Computed values

Calculations on Na$_{2}$ZrS$_{3}$ (space group C2/m) with HSE06 hybrid DFT yield a mean atomic volume of 21.1 Å³ per atom.
With r2SCAN+rVV10, we obtain for BiCuTiO$_{4}$ (space group Pmc2$_{1}$) a mass per unit volume of 6.50 g/cm³, an energy relative to competing phases of 79 meV per atom and a cohesive energy per atom of 5.28 eV/atom.
With r2SCAN+rVV10, we obtain for Cr$_{2}$Mo$_{2}$Te$_{5}$ (space group P$\bar{1}$) a mean atomic volume of 24.7 Å³ per atom.
With r2SCAN+rVV10, we obtain for Bi$_{2}$IrVTe$_{6}$ (space group Pc) a calculated band-gap energy of 0.44 eV.